DFT results

hydroxylated (-111) surface of monoclinic HfO2 with 2.3 terminal and 2.3 bridging OH groups per nm², surface Hf atom (bonded to 6 O, and to Cl of the adsorbate; 1.6 Å below the adsorbate-free surface's top heavy atom; one of 2 alike) beside intact adsorbed AlCl3, adsorbed at an areal density of 0.76/nm² by r2SCAN ΔSCF on r2SCAN+rVV10 geometries (remark: its lab check passed, but had no case like this; its calibration, in a metal, may not carry over; less sure for a transition metal in a compound) → Hf 4f7/2 BE (vs. E_vac of the adsorbate-free surface, one-point calibration to experiment) 21.55 eV